Simulation summary

Mg2Cd3Se2Te3 in Imm2, at 4 GPa; PBEsol; calculated minimum direct band gap: 1.221 eV
Rb2TiCl2Br4 in C2/m; HSE06; calculated minimum direct band gap: 2.806 eV
LaGeN2F in Cmcm, -2.4% uniaxial strain along [100]; HSE06; calculated minimum direct band gap: 2.647 eV; elastic strain energy: 3.598 meV atom⁻¹; uniaxial stress (tension positive): -3.068 GPa
FrCs3I4 in Cmmm, same cell size and shape as FrCs3Br4; HSEsol; calculated minimum direct band gap: 4.910 eV
In3GaP3Sb in R3m, uniaxial strain ε = +3% along [1-100]; HSE06; calculated minimum direct band gap: 0.534 eV; elastic strain energy: 7.002 meV atom⁻¹; uniaxial stress (tension positive): 2.845 GPa
Pb5S4Se in R3m, on the lattice of Hg5S4Se; mTASK; calculated minimum direct band gap: 1.044 eV
AuAlSe2 in I-42d, same cell size and shape as AgAlSe2; GW (G₀W₀@HSE06); calculated minimum direct band gap: 1.343 eV
Ca3As2 (calcium arsenide) in P-3m1; GLLB-SC; calculated minimum direct band gap: 2.413 eV